- TaRu [Pm-3m, #221], in the ZrRu lattice: GGA-PBE (remark: without LO-TO splitting) highest-frequency Γ mode without LO–TO splitting 90 1/cm
- ordered WSe1.75Te0.25 [P3m1, #156], under biaxial strain of -3.6% in the (0001) plane, other dimensions fixed: PET-MAD-S 1.6+D3(BJ) (machine-learned potential) (remark: without LO-TO splitting) highest-frequency Γ mode without LO–TO splitting 319 1/cm
- CoPtNi2Si4 [P21/m, #11]: GFN1-xTB (tight binding) (remark: doubtful: it relaxed to a cell whose proportions differ from the given one's by over 8%; without LO-TO splitting) highest-frequency Γ mode without LO–TO splitting 359 1/cm
- CdMg4S4Te [R3m, #160]: PBEsol+D3(BJ) (remark: without LO-TO splitting) highest-frequency Γ mode without LO–TO splitting 392 1/cm